Computed values

GeSi<sub>9</sub> [No. 8], neutral Ge-on-Si antisite (site 7 of 9), Si-rich limit, 30-atom supercell | DFT-LDA (remark: doubtful: it includes the strain energy of another functional's geometry) | E<sub>form</sub> -0.14 eV
CdI2-type HfS<sub>2</sub>, neutral S vacancy, Hf-rich limit, 27-atom supercell | SevenNet-l3i5+D3(BJ) (machine-learned potential) | E<sub>form</sub> 0.57 eV
GeSi [No. 156], neutral interstitial H atom, Ge-rich limit, 32-atom supercell | MACE-MPA-0 (machine-learned potential) | E<sub>form</sub> 1.06 eV
In<sub>2</sub>N<sub>5</sub>Sc<sub>2</sub>Y [No. 166], neutral Sc vacancy, 30-atom supercell, referenced to the pure elements | PET-OMat-S+D3(BJ) (machine-learned potential) | E<sub>form</sub> 9.29 eV
Al<sub>2</sub>GaInO<sub>6</sub> [No. 146], neutral O vacancy (4-fold site), 40-atom supercell, referenced to the pure elements | PBEsol+D3 (remark: doubtful: it includes the strain energy of another functional's geometry) | E<sub>form</sub> 4.82 eV
CHfNZr [No. 123], neutral N vacancy, 32-atom supercell, referenced to the pure elements | DFT (PBE) (remark: doubtful: it includes the strain energy of another functional's geometry) | E<sub>form</sub> 3.56 eV
CHf<sub>3</sub>N<sub>2</sub> [No. 139], neutral N-on-C antisite, 30-atom supercell, referenced to the pure elements | r2SCAN meta-GGA | E<sub>form</sub> -1.27 eV
Si<sub>8</sub>Ti<sub>3</sub>Zr [No. 38], neutral Zr-on-Ti antisite (site 1 of 2), 36-atom supercell, referenced to the pure elements | r2SCAN meta-GGA | E<sub>form</sub> -0.26 eV
Hf2TiCN2 [P3m1], neutral Ti vacancy, 24-atom cell, from the pure elements | DFT (PBEsol) | E<sub>form</sub> 5.18 eV
AlB2-type B<sub>2</sub>Y, neutral interstitial B, (0001) biaxial strain ε = -1%, 36-atom cell, Y-rich limit | r2SCAN meta-GGA (remark: doubtful: it includes the strain energy of another functional's geometry) | E<sub>form</sub> 3.29 eV
Sb<sub>2</sub>Se<sub>2</sub>Te, neutral Sb-on-Se antisite in a sheet, 35-atom supercell, referenced to the pure elements | SevenNet-l3i5 (machine-learned potential) | E<sub>form</sub> 0.64 eV
N<sub>6</sub>Sc<sub>5</sub>Y [No. 164], neutral N vacancy (site 2 of 3), 36-atom supercell, referenced to the pure elements | DFT (PBEsol) | E<sub>form</sub> 3.25 eV